Q: What does r²SCAN+U+rVV10 give for Mn$_{3}$Si$_{4}$O$_{12}$ in P4/nbm?
A: The mass per unit volume is 3.97 g/cm3.

Q: What does PBE give for Sr$_{3}$BrCl$_{2}$F$_{3}$ in Pmmn?
A: The mass per unit volume is 4.10 g/cm3 and the cohesive energy is 4.59 eV per atom.

Q: What does PBE give for Ti$_{2}$TaSn in P4$_{2}$/mmc?
A: The mass per unit volume is 8.95 g/cm3, the energy above the lowest-energy combination of other phases is 70 meV per atom, the cohesive energy is 5.65 eV per atom and the density of states at the Fermi level is 1.76 per eV per atom.

Task: estimate the PBE result for Nb$_{4}$B$_{3}$C$_{2}$ in Cmcm.
Answer: mass per unit volume 7.39 g/cm3, energy above the lowest-energy combination of other phases -4 meV per atom, cohesive energy 7.64 eV per atom and density of states at the Fermi level 0.19 per eV per atom